Within r²SCAN+rVV10, an antiparallel bilayer of MgBr2 on GaSe with its upper layer shifted 5/12 of the cell's long diagonal from AbbA AcB stacking (stacking written bottom first, anion sites capitalized, strained to a common cell, AbbA BaC stacking sits at 1/3) (remark: not checked against measurements) is found to have an energy relative to AbbA BaC stacking of 6.44 meV per unit cell, an interlayer spacing between the facing atomic planes of 3.395 Å and an electrostatic potential step (vacuum above minus below) of 91.1 mV.